Simulation summary

When gaseous MgEt2 (name: diethylmagnesium) is calculated with ωB97M-V//ωB97X-D3(BJ) (remark: not checked against measurements), the vertical ionization energy is 8.06 eV, the adiabatic ionization energy is 7.59 eV, the adiabatic electron affinity is 0.04 eV and the anion vertical detachment energy is 0.46 eV.
When a free-standing rutile (P42/mnm) TiO$_{2}$(110) slab with 4 cation layers (at +2% biaxial strain, bare) is calculated with LDA on r2SCAN+rVV10 geometries (remark: not checked against measurements), the surface energy (mean of both faces, relative to the equally strained crystal) is 0.76 J/m2 and the magnitude of the difference between its faces' vacuum levels is 0.00 eV.